Computed values

calcium scandium platinum silicide (Ca2ScPt4Si3) (P-4m2, No. 115) was studied in r2SCAN, where its elastic stiffness C11 equals 172 GPa, its elastic stiffness C12 equals 76.3 GPa, its elastic stiffness C13 equals 118 GPa, its elastic stiffness C33 equals 193 GPa, its elastic stiffness C44 equals 47.8 GPa and its elastic stiffness C66 equals 17.8 GPa.
intermetallic Sr5Ga6 (Cmmm, No. 65) was studied in r2SCAN, where its elastic stiffness C44 equals 24.5 GPa, its elastic stiffness C55 equals 27.4 GPa and its elastic stiffness C66 equals 20.1 GPa.
strontium aluminum nitride (Sr3AlN3) (P21/c, No. 14) was studied in r2SCAN, where its elastic stiffness C46 equals 8.1 GPa.
Within r2SCAN+rVV10, Ba5As2OS (Cmc21) is found to have an elastic stiffness C44 of 12.7 GPa, an elastic stiffness C55 of 31.4 GPa and an elastic stiffness C66 of 23.7 GPa.